| Formula | Symmetry | System | Theory | Remark | Substitution energy [eV] |
|---|---|---|---|---|---|
| AlIn₂Zr₃ | P4/mmm | substitutional tin on the aluminum site, 1 out of 4 | HSE06 | doubtful: it includes the strain energy of another functional's geometry | 0.00 |